Crystal	Space group	System	Theory	Remark	Result
diffusion of the Co vacancy in bulk CoSi2	-	-	GGA-PBEsol	the same calculation in r2SCAN missed its lab check	migration energy (E$_{m}$) 2.56 eV
diffusion of the pair of substitutional Al and a vacancy on Ti sites in bulk rock-salt TiN	-	-	GGA-PBEsol	not checked against measurements	migration energy (E$_{m}$) 3.94 eV
adatom of calcium on the I4/mmm Al$_{4}$Ca(101) surface with aluminum as the topmost layer	-	ideal cut, lowest-energy termination	GGA-PBEsol	the same calculation in r2SCAN missed its lab check on pure metals' adatoms; a lower path may exist; this ideal face wouldn't be stable in equilibrium	energy barrier to migration parallel to [010] 1.33 eV
the Al adatom on Al/Lu-terminated L12 Al3Lu(100)	-	ideal cut, lowest-energy termination	RPBE	the same calculation in r2SCAN missed its lab check on pure metals' adatoms	barrier height for migration 0.10 eV; diffusion activation energy Q = E$_{f}$ + E$_{m}$, stoichiometric crystal at 300 °C 1.08 eV
the W adatom on Si-terminated W5Si3-type W5Si3(110)	-	top atoms shifted to the lowest form found in the cut's own cell	RPBE	the same calculation in r2SCAN missed its lab check on pure metals' adatoms	energy barrier to migration parallel to [001] 1.15 eV; E$_{f}$ + E$_{m}$, diffusion ∥ [001], stoichiometric, 300 °C 3.00 eV; diffusion barrier along [001] measured from the lowest-energy metastable state on the pathway 0.82 eV; migration energy perpendicular to [001] 1.45 eV; Arrhenius activation energy for diffusion (formation + migration) at right angles to [001], stoichiometric material at 300 °C 3.30 eV
β-Ga$_{2}$O$_{3}$	-	V$_\text{Ga}$-mediated Zn$_\text{Ga}$ diffusion, path: the lowest for long-range travel along one line, charge -4	HSE	the pair may not be bound; not checked against measurements	barrier height for migration 2.16 eV
diffusion of the Al vacancy along the Σ3 (112)[1-10] symmetric tilt grain boundary in L12 Al3Sc	-	-	r²SCAN	not checked against measurements	[1-10] migration barrier 1.06 eV; [11-1] migration barrier 0.86 eV; lowest-direction migration energy relative to bulk -0.19 eV; migration barrier in the easiest direction minus the bulk's, plus the segregation energy -0.56 eV
Al$_{2}$Cu	#140	Hf diffusion via vacancies, on Al's site, paired with a vacancy of Al	r²SCAN	not checked against measurements; activation energies built on it missed their lab check	migration barrier within the (110) plane 1.83 eV; upper bound on the 3D migration barrier 3.05 eV; energy of the highest solute–vacancy exchange transition state above the lowest-energy solute–vacancy pair 1.83 eV
fcc Cu	-	V$_\text{Cu}$-mediated Si$_\text{Cu}$ diffusion, path: the lowest for long-range travel	GGA-PBEsol	-	barrier height for migration 0.72 eV
diamond cubic Si	#227	Ga hopping between interstitial positions, path: the lowest for long-range travel, charge +1	GGA-PBEsol	-	barrier height for migration 1.25 eV
Nb$_{4}$N$_{3}$	#139	W hopping between interstitial positions	r²SCAN	not checked against measurements; a lower path may be missing	migration barrier within the (001) plane 2.69 eV; barrier to long-range 3D migration 2.78 eV; solution energy at the highest saddle point, relative to bulk W 10.74 eV
4H-SiC	P63mc	S migration by the vacancy mechanism, path: the lowest for long-range travel within one plane, on Si's site, paired with a vacancy of Si, charge -2	GGA-PBEsol	not checked against measurements	barrier height for migration 4.42 eV
diffusion of the Al self-interstitial along the coincidence interface of Al3Sc(111) with two sheets of graphene	-	matched at 3:16 surface cells, rotated by 30°, graphene strained by 1.8% and 1.8%	r2SCAN+rVV10	the same calculation in r2SCAN missed its lab check; an idealized interface	[10-1] migration barrier 0.44 eV; [-12-1] migration barrier 0.44 eV; lowest-direction migration energy relative to bulk 0.37 eV; migration barrier in the easiest direction minus the bulk's, plus the segregation energy -2.35 eV
Ta2C	P-3m1	Co migration by the vacancy mechanism, on Ta's site, paired with a vacancy of Ta	HSE06 on r2SCAN geometries	not checked against measurements; a hybrid on so coarse a k-mesh is unreliable in a metal; activation energies built on it missed their lab check	migration barrier within the (001) plane 3.65 eV
WC	#187	Mo hopping between interstitial positions	HSE06 on r2SCAN geometries	not checked against measurements; a hybrid on so coarse a k-mesh is unreliable in a metal	migration barrier within the (001) plane 2.22 eV
Al3Zr	I4/mmm	interstitial Al, D023 structure	r²SCAN	this method missed its lab check on diffusion in compounds; a lower path may exist	migration barrier along c 1.41 eV; c-axis diffusion activation energy Q, E$_{f}$ + E$_{m}$, stoichiometric composition at 300 °C 3.68 eV
aluminum vacancy on the Al/Rh-terminated (110) face of RhAl in the CsCl structure	-	ideal cut	GGA-PBEsol	the same calculation in r2SCAN missed its lab check on pure metals' adatoms	energy barrier to migration parallel to [001] 1.20 eV; E$_{f}$ + E$_{m}$, diffusion ∥ [001], stoichiometric, 300 °C 3.16 eV
monoclinic HfO$_{2}$	-	V$_\text{O}$-mediated S$_\text{O}$ diffusion, path: the lowest for long-range travel within one plane, charge +2	HSE	not checked against measurements	barrier height for migration 2.50 eV
bcc Nb	-	O hopping between interstitial positions, path: the lowest for long-range travel	RPBE	an unconfirmed saddle	barrier height for migration 0.93 eV
the Ni vacancy on Al-terminated CsCl-type NiAl(111)	-	ideal cut, lowest-energy termination	r²SCAN	this method missed its lab check on pure metals' adatoms; this ideal face wouldn't be stable in equilibrium	barrier height for migration 2.00 eV; diffusion activation energy Q = E$_{f}$ + E$_{m}$, stoichiometric crystal at 300 °C 3.08 eV
V_Ru on the Al/Ru-terminated (112) surface of Os$_{2}$Al$_{3}$-type Ru$_{2}$Al$_{3}$	-	ideal cut, lowest-energy termination	RPBE	the same calculation in r2SCAN missed its lab check on pure metals' adatoms; a lower path may exist; this ideal face wouldn't be stable in equilibrium; uses lower magnetic states in which it wasn't relaxed	migration energy perpendicular to [-110] 3.46 eV
CuAu-I ordered InGaAs2	P-4m2	Na migration by the interstitial mechanism, an ordered alloy, path: the lowest for long-range travel within one plane, charge +1	GGA-PBEsol	not checked against measurements	barrier height for migration 0.74 eV
TaC	#225	Ag hopping between interstitial positions	optB86b-vdW on r2SCAN geometries	not checked against measurements	barrier to long-range 3D migration 2.83 eV; solution energy at the highest saddle point, relative to bulk Ag 13.24 eV; ΔE (true interstitial − most stable form, on a host atom's site) 0.99 eV; interstitial migration energy E$_{m}$ along a path that never takes a substitutional site 1.84 eV
W	#223	Cu hopping between interstitial positions	PBEsol on r2SCAN geometries	not checked against measurements; activation energies built on it missed their lab check	barrier to long-range 3D migration 0.55 eV
the Si vacancy on Si-terminated FeB-type TiSi(100)	-	ideal cut, lowest-energy termination	RPBE	the same calculation in r2SCAN missed its lab check on pure metals' adatoms; its lowest form is 2 × Si vacancy plus Si adatom; may not be converged with the cell's size; uses lower magnetic states in which it wasn't relaxed; this ideal face wouldn't be stable in equilibrium	energy barrier to migration parallel to [010] 1.30 eV; diffusion barrier along [010] measured from the lowest-energy metastable state on the pathway 1.23 eV
Al vacancy on Al/Mo-terminated A15 Mo3Al(100)	-	ideal cut, lowest-energy termination	r²SCAN	this method missed its lab check on pure metals' adatoms; a lower path may exist; may include the magnetism of the slab's underside; uses lower magnetic states in which it wasn't relaxed; this ideal face wouldn't be stable in equilibrium	migration energy along the faster of two perpendicular surface directions 2.23 eV; activation energy of diffusion, formation plus migration (along the faster of two perpendicular surface axes, stoichiometric crystal at 300 °C) 4.55 eV; migration energy along the slower of two perpendicular surface directions 3.61 eV; activation energy of diffusion, formation plus migration (along the slower of two perpendicular surface axes, stoichiometric crystal at 300 °C) 5.94 eV
β-Si$_{3}$N$_{4}$	#176	S hopping between interstitial positions, path: the lowest for long-range travel along one line, charge 0	HSE	not checked against measurements	barrier height for migration 0.86 eV; activation volume for migration (positive when the barrier increases with pressure) -1.7 Å3; ∂E$_{m}$/∂ε$_{biax}$ in the (001) plane, tensile strain positive 33 meV/%; minimum strain derivative of the migration barrier over orientations, uniaxial stress along [100] (tensile strain positive) -105 meV/%; upper limit over orientations of the slope of hopping barrier versus tensile strain, uniaxial loading along [100] 91 meV/%
Ta	#136	Co hopping between interstitial positions	PBEsol on r2SCAN geometries	not checked against measurements; activation energies built on it missed their lab check	barrier to long-range 3D migration 1.16 eV
HfB2	P6/mmm	Cu migration by the interstitial mechanism	PBEsol on r2SCAN geometries	not checked against measurements	migration barrier within the (001) plane 2.44 eV; barrier to long-range 3D migration 2.68 eV; ΔE (true interstitial − most stable form, on a host atom's site) 2.09 eV; interstitial migration energy E$_{m}$ along a path that never takes a substitutional site 0.36 eV
A-type La$_{2}$O$_{3}$	-	Ag hopping between interstitial positions, path: the lowest for long-range travel within one plane, charge +1	r²SCAN	not checked against measurements	barrier height for migration 0.85 eV; activation volume for migration (positive when the barrier increases with pressure) 16.6 Å3; ∂E$_{m}$/∂ε$_{biax}$ in the (001) plane, tensile strain positive 82 meV/%; minimum strain derivative of the migration barrier over orientations, uniaxial stress along [100] (tensile strain positive) -22 meV/%; upper limit over orientations of the slope of hopping barrier versus tensile strain, uniaxial loading along [100] 92 meV/%
Al$_{3}$Ti	#139	Sn diffusion via vacancies, on Al's site, paired with a vacancy of Al	r²SCAN	not checked against measurements; an upper bound; activation energies built on it missed their lab check	migration barrier within the (001) plane 1.04 eV; upper bound on the 3D migration barrier 1.64 eV; energy of the highest solute–vacancy exchange transition state above the lowest-energy solute–vacancy pair 0.84 eV
La adatom on the Si-terminated LaSi$_{2}$(112) surface (ThSi$_{2}$ structure)	-	ideal cut, lowest-energy termination	RPBE	the same calculation in r2SCAN missed its lab check on pure metals' adatoms; a lower path may exist; uses lower magnetic states in which it wasn't relaxed; this ideal face wouldn't be stable in equilibrium	energy barrier to migration parallel to [-110] 2.95 eV; E$_{f}$ + E$_{m}$, diffusion ∥ [-110], stoichiometric, 300 °C 5.77 eV